Compound	System	Method	Remark	¹⁷O isotropic hyperfine coupling constant [MHz]	¹⁷O hyperfine principal value (smallest in magnitude) [MHz]	Intermediate-magnitude principal value of the ¹⁷O hyperfine tensor [MHz]	¹⁷O HFC tensor principal value of greatest magnitude [MHz]
amorphous InGaZnO₄ generated with a cooling rate of 3 K/ps	O atom (neighbours Ga at 1.83 Å (which has 4 O), Zn at 1.87 Å (3 O), In at 2.16 Å (4 O); 2.63 Å from the defect) at an O vacancy holding two H (charge +1; as H2; the missing O was bonded to 1 In, 1 Ga and 1 Zn; nearest metals In at 2.1 Å, Zn at 2.4 Å, Zn at 2.9 Å, Ga at 3.0 Å and Ga at 3.2 Å)	HSE06 on r²SCAN geometries	not checked against measurements; a learned potential made the glass; it may ionize in a larger cell; this form is never the stable one in HSE06	-107	-99.0	-99.0	-123